rev-vdW-DF2 predicts that HCO adsorbed on Ru(10-15) precovered with 0.6 cymene per nm² (1.69 nm² cell, cymene: p-cymene) (remark: the search may have missed a lower arrangement of the layer) has a d_min(C–Ru), adsorbate C to surface Ru of 2.08 Å, a d_min(H–Ru), adsorbate H to surface Ru of 1.88 Å, a d_min(O–Ru), adsorbate O to surface Ru of 2.17 Å, an intramolecular C–H bond length of the adsorbed species of 1.21 Å and an intramolecular C–O bond length of the adsorbed species of 1.37 Å.